tetragonal Cd2SeTe (I-42d)
functional: r2SCAN meta-GGA
volume: 32 Å³ per atom

pyrite PtN2
functional: HISS+SOC
volume: 9 Å³ per atom

hexagonal InAlO3 (P6_3/mmc), at 3 gigapascals
functional: SevenNet-l3i5 (machine-learned potential)
volume: 11 Å³ per atom

cubic EuMgZnAl (F-43m), at 1.5 gigapascals
functional: mBEEF
volume: 21 Å³ per atom

monoclinic Y2AlInO6 (Cm), (100) biaxial strain, ε = -2%
functional: DFT (PBEsol)
volume: 12 Å³ per atom

tetragonal TiPtAu (P4/nmm)
functional: DFT-LDA
volume: 16 Å³ per atom

tetragonal KNa3Pt2H4 (P-4m2)
functional: WC
volume: 18 Å³ per atom

rhombohedral La2NiSi (R3m)
functional: DFT-LDA
volume: 22 Å³ per atom